Calculated properties

amorphous SiO2 on an amorphous InGaZnO4 substrate, model's 9 In atoms bonded to six O in the amorphous InGaZnO4 in a stack; PBEsol on HSE06 geometries (remark: atoms' shifts narrowly missed their lab check; one small model of the interface); site-averaged In 3d XPS binding energy shift from the mean peak position inside the amorphous InGaZnO4 (initial-state approximation) 0.10 eV; lowest initial-state contribution to the indium 3d chemical shift from the mean peak position inside the amorphous InGaZnO4 -0.32 eV; maximum initial-state In 3d binding energy minus the corresponding average inside the amorphous InGaZnO4 0.71 eV
amorphous Al2O3 on an amorphous InGaZnO4 substrate, model's 12 In atoms bonded to five O in the amorphous InGaZnO4 in a stack; PBEsol on HSE06 geometries (remark: atoms' shifts narrowly missed their lab check; one small model of the interface); site-averaged In 3d XPS binding energy shift from the mean peak position inside the amorphous InGaZnO4 (initial-state approximation) 0.02 eV; lowest initial-state contribution to the indium 3d chemical shift from the mean peak position inside the amorphous InGaZnO4 -0.53 eV; maximum initial-state In 3d binding energy minus the corresponding average inside the amorphous InGaZnO4 0.55 eV